Relaxed structures from a DFT study of CH3C(CH2)CH3 adsorbed on Si-terminated Mo3Si(110) precovered with 14.8 N per nm²

They can include metastable forms and reference structures, such as a clean host or a free molecule. Learned potentials proposed many of the starting structures, and made any amorphous part.

A slab (C4H8Mo48N20Si24), relaxed in rev-vdW-DF2 with the first 32 atoms held:
104
Lattice="11.9807 0 0 -3.9936 11.2955 0 0 0 25" pbc="T T F"
Si 5.99 0 6
Si 9.984 1.412 6
Si 1.997 2.824 6
Si 5.99 4.236 6
Si -1.997 5.648 6
Si 1.997 7.06 6
Si 5.99 8.472 6
Si -1.997 9.884 6
Mo 0.499 0.706 6.865
Mo 3.494 0.706 6.865
Mo -0.499 3.53 6.865
Mo 8.486 3.53 6.865
Mo 4.493 6.354 6.865
Mo 7.488 6.354 6.865
Mo 0.499 9.178 6.865
Mo 3.494 9.178 6.865
Mo 7.987 0.706 7.729
Mo 5.99 2.118 7.729
Mo 3.994 3.53 7.729
Mo 1.997 4.942 7.729
Mo 0 6.354 7.729
Mo -1.997 7.766 7.729
Mo 7.987 9.178 7.729
Mo 5.99 10.589 7.729
Mo 1.498 2.118 8.594
Mo 10.483 2.118 8.594
Mo 6.489 4.942 8.594
Mo 9.485 4.942 8.594
Mo 2.496 7.766 8.594
Mo 5.491 7.766 8.594
Mo -1.498 10.589 8.594
Mo 1.498 10.589 8.594
Si 11.934 0.003 9.445
Si 4.016 1.39 9.446
Si 8.002 2.786 9.414
Si 0.009 4.221 9.367
Si 3.991 5.657 9.392
Si 7.946 7.104 9.385
Si -0.01 8.467 9.383
Si 4.012 9.889 9.454
Mo 5.481 3.348 10.335
Mo 1.425 6.216 10.332
Mo 9.475 0.647 10.393
Mo 2.572 3.63 10.424
Mo -1.433 6.448 10.411
Mo -2.544 9.054 10.377
Mo 6.63 0.72 10.504
Mo 6.547 9.225 10.586
Mo 7.854 4.942 10.911
Mo 1.921 0.703 11.038
Mo 0.013 2.299 11.149
Mo 9.985 3.614 11.068
Mo 5.956 6.346 11.106
Mo 3.934 7.764 11.057
Mo 1.931 9.154 11.072
Mo -0.066 10.573 11.067
N 0.099 6.243 11.817
N 4.216 3.59 11.858
N 9.539 5.577 11.947
N 8.173 9.244 11.937
N 8.204 0.899 11.959
Mo 4.207 1.712 12.209
Mo 3.504 5.317 12.205
Mo -0.6 8.119 12.242
Mo 7.481 2.689 12.351
Mo 8.249 7.334 12.351
Mo 3.974 10.321 12.524
Mo 7.387 11.076 12.512
N 5.877 9.686 12.553
N 5.326 5.987 13.149
N 1.316 0.256 13.178
Mo 0.55 4.91 13.168
Si 2.533 7.503 13.225
N 1.215 8.586 13.222
Si -1.485 10.329 13.191
Si 1.897 1.957 13.303
Si 10.715 2.166 13.341
N 0.376 2.866 13.334
N 9.386 3.259 13.265
Si 5.795 7.918 13.284
N 4.056 8.268 13.266
Si 1.523 10.309 13.337
Si 6.718 4.989 13.403
N 0.053 11.171 13.354
Si 9.513 4.989 13.617
N -1.726 8.675 13.63
N 6.434 3.29 13.719
N 2.251 5.854 13.665
N 10.632 0.607 13.984
N 2.986 10.746 14.034
N 8.08 5.831 14.082
N -0.868 5.243 14.218
H 6.216 9.375 15.307
H 7.291 7.854 15.429
C 6.286 8.283 15.408
H 4.739 5.562 15.876
H 3.843 9.237 15.89
H 3.126 7.602 16.131
C 5.276 7.616 16.078
H 6.447 5.819 16.354
C 3.972 8.266 16.386
C 5.421 6.189 16.481
H 5.106 6.052 17.529
H 3.904 8.418 17.479

A slab (C4H8Mo48N20Si24), relaxed in rev-vdW-DF2 with the first 32 atoms held:
104
Lattice="11.9807 0 0 -3.9936 11.2955 0 0 0 25" pbc="T T F"
Si 5.99 0 6
Si 9.984 1.412 6
Si 1.997 2.824 6
Si 5.99 4.236 6
Si -1.997 5.648 6
Si 1.997 7.06 6
Si 5.99 8.472 6
Si -1.997 9.884 6
Mo 0.499 0.706 6.865
Mo 3.494 0.706 6.865
Mo -0.499 3.53 6.865
Mo 8.486 3.53 6.865
Mo 4.493 6.354 6.865
Mo 7.488 6.354 6.865
Mo 0.499 9.178 6.865
Mo 3.494 9.178 6.865
Mo 7.987 0.706 7.729
Mo 5.99 2.118 7.729
Mo 3.994 3.53 7.729
Mo 1.997 4.942 7.729
Mo 0 6.354 7.729
Mo -1.997 7.766 7.729
Mo 7.987 9.178 7.729
Mo 5.99 10.589 7.729
Mo 1.498 2.118 8.594
Mo 10.483 2.118 8.594
Mo 6.489 4.942 8.594
Mo 9.485 4.942 8.594
Mo 2.496 7.766 8.594
Mo 5.491 7.766 8.594
Mo -1.498 10.589 8.594
Mo 1.498 10.589 8.594
Si 11.934 0.003 9.445
Si 4.016 1.39 9.446
Si 8.002 2.786 9.414
Si 0.009 4.221 9.367
Si 3.992 5.657 9.392
Si 7.946 7.104 9.385
Si -0.01 8.467 9.383
Si 4.012 9.889 9.454
Mo 5.481 3.348 10.335
Mo 1.425 6.216 10.332
Mo 9.475 0.647 10.393
Mo 2.572 3.631 10.424
Mo -1.433 6.448 10.411
Mo -2.544 9.055 10.377
Mo 6.63 0.72 10.504
Mo 6.547 9.225 10.587
Mo 7.854 4.942 10.912
Mo 1.921 0.704 11.038
Mo 0.013 2.3 11.149
Mo 9.985 3.614 11.068
Mo 5.956 6.346 11.106
Mo 3.934 7.764 11.057
Mo 1.931 9.154 11.072
Mo -0.066 10.574 11.066
N 0.099 6.243 11.817
N 4.216 3.59 11.858
N 9.538 5.577 11.948
N 8.173 9.244 11.937
N 8.205 0.9 11.959
Mo 4.207 1.713 12.209
Mo 3.504 5.317 12.204
Mo -0.6 8.119 12.242
Mo 7.481 2.689 12.351
Mo 8.249 7.334 12.351
Mo 3.974 10.321 12.524
Mo 7.387 11.076 12.513
N 5.877 9.685 12.553
N 1.316 0.256 13.178
Mo 0.55 4.911 13.168
N 5.326 5.988 13.15
Si 2.533 7.504 13.225
N 1.216 8.587 13.221
Si -1.485 10.329 13.191
Si 1.897 1.957 13.302
Si 10.715 2.166 13.341
N 0.376 2.866 13.334
N 9.385 3.259 13.265
Si 5.796 7.917 13.285
N 4.057 8.268 13.266
Si 1.523 10.31 13.336
Si 6.718 4.99 13.403
N 0.052 11.172 13.353
Si 9.513 4.989 13.617
N -1.726 8.675 13.629
N 6.434 3.29 13.718
N 2.251 5.854 13.665
N 10.632 0.607 13.984
N 2.986 10.749 14.032
N 8.08 5.831 14.083
N -0.868 5.243 14.218
H 6.266 9.362 15.31
H 7.286 7.802 15.429
C 6.298 8.268 15.407
H 4.652 5.608 15.85
H 3.894 9.314 15.893
C 5.263 7.638 16.076
H 3.112 7.711 16.14
H 6.361 5.795 16.355
C 3.986 8.34 16.39
C 5.349 6.204 16.47
H 5.013 6.072 17.512
H 3.932 8.495 17.483

A slab (C4H8Mo48N20Si24), relaxed in rev-vdW-DF2 with the first 32 atoms held:
104
Lattice="11.9807 0 0 -3.9936 11.2955 0 0 0 25" pbc="T T F"
Si 5.99 0 6
Si 9.984 1.412 6
Si 1.997 2.824 6
Si 5.99 4.236 6
Si -1.997 5.648 6
Si 1.997 7.06 6
Si 5.99 8.472 6
Si -1.997 9.884 6
Mo 0.499 0.706 6.865
Mo 3.494 0.706 6.865
Mo -0.499 3.53 6.865
Mo 8.486 3.53 6.865
Mo 4.493 6.354 6.865
Mo 7.488 6.354 6.865
Mo 0.499 9.178 6.865
Mo 3.494 9.178 6.865
Mo 7.987 0.706 7.729
Mo 5.99 2.118 7.729
Mo 3.994 3.53 7.729
Mo 1.997 4.942 7.729
Mo 0 6.354 7.729
Mo -1.997 7.766 7.729
Mo 7.987 9.178 7.729
Mo 5.99 10.589 7.729
Mo 1.498 2.118 8.594
Mo 10.483 2.118 8.594
Mo 6.489 4.942 8.594
Mo 9.485 4.942 8.594
Mo 2.496 7.766 8.594
Mo 5.491 7.766 8.594
Mo -1.498 10.589 8.594
Mo 1.498 10.589 8.594
Si 11.934 0.003 9.445
Si 4.016 1.39 9.446
Si 8.002 2.786 9.414
Si 0.009 4.221 9.367
Si 3.992 5.657 9.392
Si 7.946 7.104 9.385
Si -0.01 8.467 9.383
Si 4.012 9.889 9.454
Mo 5.481 3.348 10.335
Mo 1.425 6.216 10.332
Mo 9.475 0.647 10.393
Mo 2.572 3.631 10.424
Mo -1.433 6.447 10.411
Mo -2.544 9.054 10.377
Mo 6.63 0.72 10.504
Mo 6.547 9.225 10.587
Mo 7.854 4.942 10.912
Mo 1.921 0.704 11.038
Mo 0.013 2.3 11.149
Mo 9.984 3.614 11.068
Mo 5.956 6.346 11.106
Mo 3.934 7.764 11.057
Mo 1.931 9.154 11.072
Mo -0.066 10.573 11.066
N 0.099 6.243 11.817
N 4.216 3.59 11.858
N 9.538 5.577 11.948
N 8.173 9.244 11.937
N 8.204 0.899 11.959
Mo 4.207 1.712 12.209
Mo 3.504 5.317 12.204
Mo -0.6 8.119 12.242
Mo 7.481 2.689 12.351
Mo 8.248 7.335 12.351
Mo 3.974 10.321 12.524
Mo 7.387 11.076 12.513
N 5.877 9.686 12.554
N 5.326 5.988 13.15
N 1.316 0.256 13.178
Mo 0.55 4.911 13.168
Si 2.533 7.503 13.225
N 1.216 8.587 13.221
Si -1.485 10.329 13.191
Si 1.897 1.957 13.302
Si 10.715 2.167 13.341
N 0.377 2.866 13.334
N 9.386 3.259 13.265
Si 5.796 7.917 13.284
N 4.057 8.268 13.265
Si 1.523 10.309 13.336
Si 6.719 4.99 13.403
N 0.053 11.171 13.354
Si 9.513 4.99 13.617
N -1.726 8.675 13.629
N 6.434 3.29 13.719
N 2.252 5.854 13.665
N 10.633 0.608 13.985
N 2.986 10.746 14.033
N 8.08 5.831 14.083
N -0.868 5.244 14.218
H 6.241 9.365 15.31
H 7.288 7.824 15.429
C 6.292 8.271 15.408
H 4.694 5.583 15.857
H 3.869 9.274 15.89
C 5.268 7.624 16.076
H 3.117 7.657 16.141
H 6.4 5.803 16.357
C 3.979 8.303 16.389
C 5.381 6.193 16.474
H 5.05 6.057 17.517
H 3.923 8.461 17.481

A slab (C4H8Mo48N20Si24), relaxed in rev-vdW-DF2 with the first 32 atoms held:
104
Lattice="11.9807 0 0 -3.9936 11.2955 0 0 0 25" pbc="T T F"
Si 5.99 0 6
Si 9.984 1.412 6
Si 1.997 2.824 6
Si 5.99 4.236 6
Si -1.997 5.648 6
Si 1.997 7.06 6
Si 5.99 8.472 6
Si -1.997 9.884 6
Mo 0.499 0.706 6.865
Mo 3.494 0.706 6.865
Mo -0.499 3.53 6.865
Mo 8.486 3.53 6.865
Mo 4.493 6.354 6.865
Mo 7.488 6.354 6.865
Mo 0.499 9.178 6.865
Mo 3.494 9.178 6.865
Mo 7.987 0.706 7.729
Mo 5.99 2.118 7.729
Mo 3.994 3.53 7.729
Mo 1.997 4.942 7.729
Mo 0 6.354 7.729
Mo -1.997 7.766 7.729
Mo 7.987 9.178 7.729
Mo 5.99 10.589 7.729
Mo 1.498 2.118 8.594
Mo 10.483 2.118 8.594
Mo 6.489 4.942 8.594
Mo 9.485 4.942 8.594
Mo 2.496 7.766 8.594
Mo 5.491 7.766 8.594
Mo -1.498 10.589 8.594
Mo 1.498 10.589 8.594
Si 3.974 1.466 9.442
Si 7.967 2.805 9.436
Si 0 4.215 9.384
Si 7.959 7.062 9.352
Si -0.021 8.461 9.386
Si 4.01 9.9 9.446
Si 7.936 11.292 9.442
Si 3.979 5.625 9.454
Mo -2.499 8.984 10.278
Mo 9.431 0.631 10.393
Mo 5.407 3.524 10.379
Mo 2.492 3.636 10.412
Mo 1.461 6.232 10.366
Mo -1.404 6.387 10.497
Mo 6.633 9.204 10.529
Mo 6.414 0.814 10.634
Mo 1.935 0.653 11.015
Mo 7.909 4.997 10.99
Mo 3.96 7.759 11.031
Mo 1.947 9.122 10.972
Mo -0.017 2.206 11.133
Mo 9.988 3.539 11.074
Mo 6.008 6.322 11.11
Mo -0.02 10.668 11.075
N 8.073 0.883 11.932
N 0.171 6.144 11.862
N 9.6 5.509 12.041
N 8.33 9.098 11.95
Mo -0.391 8.137 12.079
Mo 4.223 2.243 12.224
Mo 4.235 10.254 12.198
Mo 7.408 2.7 12.32
Mo 3.697 5.266 12.3
N 5.081 0.413 12.52
N 2.652 3.632 12.482
N 6.01 9.494 12.496
Mo 7.366 10.968 12.462
Si -2.083 9.814 12.68
N 1.301 0.062 13.148
Mo 0.781 4.709 13.1
N 9.387 3.086 13.225
N 5.446 6.04 13.22
Mo 8.534 7.349 13.189
Si 2.547 7.525 13.176
N 1.346 8.778 13.162
N 0.387 2.654 13.292
Si 5.719 7.864 13.267
N 4.056 8.369 13.329
Si 2.005 10.442 13.308
Si 1.939 1.73 13.379
Si 10.722 2.014 13.353
Si 6.799 4.939 13.497
N -1.779 8.323 13.607
N 6.253 3.261 13.651
Si 9.666 4.764 13.668
N 2.316 5.908 13.713
N 10.546 0.439 13.942
N -0.678 4.949 14.176
N 7.196 7.958 14.182
N 8.234 5.469 14.313
H 6.112 0.648 15.349
C 2.079 10.849 15.424
H 3.681 0.693 15.518
H -1.187 10.413 15.524
H 0.215 8.267 15.592
H 3.035 10.359 15.636
C 0.92 10.252 15.904
C -0.366 10.993 15.98
H 1.874 8.343 16.277
C 0.883 8.815 16.284
H -0.646 11.119 17.041
H 0.436 8.7 17.285

A slab (Mo48N20Si24), relaxed in rev-vdW-DF2 with the first 32 atoms held:
92
Lattice="11.9807 0 0 -3.9936 11.2955 0 0 0 25" pbc="T T F"
Si 5.99 0 6
Si 9.984 1.412 6
Si 1.997 2.824 6
Si 5.99 4.236 6
Si -1.997 5.648 6
Si 1.997 7.06 6
Si 5.99 8.472 6
Si -1.997 9.884 6
Mo 0.499 0.706 6.865
Mo 3.494 0.706 6.865
Mo -0.499 3.53 6.865
Mo 8.486 3.53 6.865
Mo 4.493 6.354 6.865
Mo 7.488 6.354 6.865
Mo 0.499 9.178 6.865
Mo 3.494 9.178 6.865
Mo 7.987 0.706 7.729
Mo 5.99 2.118 7.729
Mo 3.994 3.53 7.729
Mo 1.997 4.942 7.729
Mo 0 6.354 7.729
Mo -1.997 7.766 7.729
Mo 7.987 9.178 7.729
Mo 5.99 10.589 7.729
Mo 1.498 2.118 8.594
Mo 10.483 2.118 8.594
Mo 6.489 4.942 8.594
Mo 9.485 4.942 8.594
Mo 2.496 7.766 8.594
Mo 5.491 7.766 8.594
Mo -1.498 10.589 8.594
Mo 1.498 10.589 8.594
Si 11.938 0.007 9.443
Si 4.015 1.385 9.446
Si 8.002 2.787 9.415
Si 0.005 4.22 9.365
Si 3.985 5.662 9.393
Si 7.946 7.104 9.383
Si -0.011 8.47 9.385
Si 4.007 9.884 9.453
Mo 5.479 3.345 10.33
Mo 1.417 6.223 10.32
Mo 9.477 0.646 10.387
Mo 2.569 3.63 10.419
Mo -1.444 6.455 10.412
Mo -2.55 9.058 10.385
Mo 6.634 0.721 10.506
Mo 6.565 9.235 10.567
Mo 7.862 4.944 10.911
Mo 1.922 0.704 11.04
Mo 0.015 2.302 11.148
Mo 9.988 3.62 11.073
Mo 5.957 6.33 11.083
Mo 3.929 7.771 11.081
Mo 1.934 9.156 11.089
Mo -0.063 10.573 11.071
N 4.214 3.591 11.847
N 0.096 6.238 11.81
N 8.173 9.253 11.948
N 8.211 0.896 11.956
N 9.527 5.595 11.954
Mo 4.204 1.715 12.208
Mo 3.492 5.32 12.192
Mo -0.593 8.113 12.242
Mo 7.481 2.692 12.342
Mo 8.235 7.349 12.406
N 5.86 9.736 12.513
Mo 7.388 11.092 12.512
Mo 3.943 10.339 12.56
N 5.305 5.961 13.094
Si 5.816 7.955 13.133
N 1.316 0.259 13.179
Mo 0.543 4.916 13.17
N 1.221 8.572 13.235
Si -1.495 10.323 13.191
Si 1.9 1.956 13.309
Si 10.719 2.183 13.343
N 0.383 2.872 13.336
N 9.382 3.264 13.263
Si 2.562 7.509 13.268
N 4.083 8.287 13.328
Si 6.694 4.987 13.424
Si 1.503 10.294 13.364
N 0.042 11.167 13.352
Si 9.499 4.992 13.621
N -1.731 8.665 13.62
N 6.423 3.282 13.704
N 2.247 5.852 13.652
N 10.635 0.623 13.973
N 8.062 5.824 14.079
N 2.963 10.749 14.06
N -0.877 5.248 14.211
